Simulation summary

Compound; Symmetry; System; experiment; Method; Remark; Computed band-gap energy [eV]
MgI2; R-3m; +3% biaxial strain in the (0001) plane; -; r2SCAN+rVV10; -; 3.56
Mo₂ReS₈W; Pmm2, #25; +2% axial strain in the [100] direction; -; GFN1-xTB (tight binding); doubtful: it relaxed to a cell whose proportions differ from the given one's by over 8%; 0.00
Sc2Al3BN6; P3m1; -; -; r2SCAN; -; 2.57
In₄O₄SSe; P6̄m2, #187; ε_biax = -0.5% in the (0001) plane; -; PBEsol; -; 0.00
ordered Sn₀.₁₂₅Si₀.₈₇₅; Cm, #8; -; -; PBE; doubtful: the gap is so narrow that the bands may be crossed or inverted; 0.14
dilithium oxide; Fm3̄m, #225; ε_biax = -1% in the (111) plane; unstrained Li2O (Fm-3m): band gap 8.0 eV (single crystal); PBE+D3(BJ); -; 5.14
MgVAsO6; Cm; -; -; PBE0; -; 4.62
Lu₂N₂S₂Zr; P6̄m2, #187; -; -; PBE0@PBE; -; 2.72